DFT results

## PtAl2 (Fm-3m, #225), freestanding 0.82-nm-diameter nanowire oriented along the [100] direction, 18 atoms per repeat, as Al12Pt6
PBEsol on rescaled r2SCAN geometries results
remark: this method missed its lab check on elements' work functions
Φ: 4.31 eV